Calculated properties

At the PBEsol+D3(BJ) level, MgHgSnPbP$_4$ (space group I$\bar{4}$, tetragonal) shows a ΔH$_f$ of 0.0 eV/atom.
At the r²SCAN level, KSbTe$_2$ (space group R$\bar{3}$m, rhombohedral) shows a ΔH$_f$ of -0.6 eV/atom.
According to OFR2, TaNb$_2$Al$_9$ (space group Fmmm, orthorhombic) has a ΔH$_f$ of -0.4 eV/atom.
At the GGA-PBEsol level, Pd$_5$ZnP (space group P4/mmm, tetragonal) shows a ΔH$_f$ of -0.5 eV/atom.
According to HSE, AgNaSn$_2$Br$_6$ (space group R3, rhombohedral) has a ΔH$_f$ of -1.0 eV/atom.
According to PET-OMat-S (machine-learned potential), Zr$_2$NbN$_3$ (space group P$\bar{3}$m1, trigonal) has a ΔH$_f$ of -1.5 eV/atom.
According to r²SCAN, BAl2As3 (space group P3m1) has a ΔH$_f$ of -0.2 eV/atom.
At the HSE level, ordered Ti$_{0.25}$Hf$_{0.75}$S$_{1.25}$Se$_{0.75}$ (space group P3m1, trigonal) (remark: doubtful: it includes the strain energy of another functional's geometry) shows a ΔH$_f$ of -1.6 eV/atom.
According to HSE, Ru2Rh (space group I4/mmm) has a ΔH$_f$ of 0.1 eV/atom.
According to DFT-LDA, CdZn4STe4 (space group Imm2) (remark: doubtful: it includes the strain energy of another functional's geometry) has a ΔH$_f$ of -0.5 eV/atom.
According to DFT-LDA, AgBi2PO6 (space group P2/m) has a ΔH$_f$ of -0.7 eV/atom.
At the r²SCAN+rVV10 level, antiperovskite Lu$_3$InN shows a ΔH$_f$ of -1.2 eV/atom.
At the PET-OMat-S (machine-learned potential) level, Nb$_2$AlC (space group R$\bar{3}$m, rhombohedral) shows a ΔH$_f$ of -0.4 eV/atom.
According to r²SCAN, In5GaAl2O12 (space group P1) has a ΔH$_f$ of -2.2 eV/atom.
According to GAM, YIr$_4$In (space group F$\bar{4}$3m, cubic) has a ΔH$_f$ of -0.2 eV/atom.
According to r²SCAN, GaPd2Cu (space group Fm-3m) has a ΔH$_f$ of -0.5 eV/atom.
According to HSE, LuCo4Au (space group F-43m) has a ΔH$_f$ of -0.3 eV/atom.
According to GGA-PBEsol, Zr3NbPd4Ga4 (space group Cm) has a ΔH$_f$ of -0.6 eV/atom.
At the vdW-DF3-opt1 level, Y$_4$Au$_3$Zn (space group P4/mmm, tetragonal) shows a ΔH$_f$ of -0.8 eV/atom.
At the r²SCAN+rVV10 level, CuCd$_2$GaO$_4$ (space group I$\bar{4}$2m, tetragonal) shows a ΔH$_f$ of -1.3 eV/atom.
At the MACE-MPA-0 (machine-learned potential) level, Ti$_2$TaMo$_3$ (space group P3m1, trigonal) shows a ΔH$_f$ of -0.1 eV/atom.
According to HSE, YGa$_3$ (space group Pm$\bar{3}$m, cubic) has a ΔH$_f$ of -0.6 eV/atom.
According to r²SCAN, Hf$_3$N$_4$ (space group Pnma, orthorhombic) has a ΔH$_f$ of -1.9 eV/atom.
At the GGA-PBEsol level, Ag2Ga2S3Se (space group C2) shows a ΔH$_f$ of -0.5 eV/atom.
According to MACE-MPA-0 (machine-learned potential), AuZr3N (space group Pm-3m, #221) has a ΔH$_f$ of -1.0 eV/atom.
At the MACE-MPA-0 (machine-learned potential) level, TbFe2B2 (space group I4/mmm) shows a ΔH$_f$ of -0.4 eV/atom.
According to optB86b-vdW, Pd$_5$Zn (space group Cmmm, orthorhombic) has a ΔH$_f$ of -0.2 eV/atom.
At the r²SCAN level, Ba$_3$Mg$_2$CdO$_6$ (space group C2, monoclinic) shows a ΔH$_f$ of -2.5 eV/atom.
At the LAK level, Mg$_3$SnO (space group Pm$\bar{3}$m, cubic) shows a ΔH$_f$ of -1.0 eV/atom.
According to r²SCAN, Sr$_4$SnTe$_5$ (space group I4/mmm, tetragonal) has a ΔH$_f$ of -1.7 eV/atom.
According to GGA-PBEsol, BaPdAgGa (space group R3m, rhombohedral) has a ΔH$_f$ of -0.5 eV/atom.
At the r²SCAN level, LiZn$_3$ (space group P6$_3$/mmc, hexagonal) shows a ΔH$_f$ of -0.2 eV/atom.